First-principles data

According to transition-state theory on rev-vdW-DF2//r2SCAN+rVV10, tricarbonyl(trimethylenemethane)ruthenium adsorbed on a full inhibitor layer of 2,2,6,6-tetramethyl-3,5-heptanedione (enol) (bound by Hthd → C11H19O2* + ½ H2; 1.3 per nm²), less one molecule per cell, on bare Cu(111) slab (1.48 nm² surface unit cell, gas-phase pressure of 10 Pa) (remark: not checked against measurements; the inhibitors move aside, over an unknown barrier; with estimated vibrations) has a log10(equilibrium coverage) of the molecularly adsorbed species at 250 °C, as a fraction of sites and with reactions neglected of -6.5.
At the transition-state theory on ωB97M-V//r2SCAN+rVV10 level, TaCl5 adsorbed on a-SiO$_{2}$ with a surface OH coverage of 4.1 per nm² (1.45 nm² surface unit cell, gas-phase pressure of 10 Pa) (remark: not checked against measurements; one patch of a glass that a learned potential made; the slab has a lower form) shows a log10(equilibrium coverage) of the molecularly adsorbed species at 250 °C, as a fraction of sites and with reactions neglected of -2.4.